With SevenNet-l3i5 (machine-learned potential), we obtain for the (110) surface of Sc3NiZn2 in P4/mmm (9.1 Å film) a γ_surf of 0.85 J/m².
Calculations on Te substituting for Se in LiCuGa2Se4 in I-42m (12.5% Te) with hybrid DFT (HSE06) (remark: doubtful) yield a per-atom volume change ΔV/V_0 of 3.041 %.
With DFT (PBEsol), we obtain for the H_i^{0} defect in MoPd4 in No. 87 (cell size N_atoms = 30) a D(E) averaged from about 0.4 eV below to about 0.4 eV above E_F of 0.738 states/eV per atom.
With TASK, we obtain for Mn substituting for Ru in RuAl2 in Fddd (25% Mn) a total spin magnetic moment of the cell of 1.039 μ_B and a maximum local spin moment of 2.494 μ_B.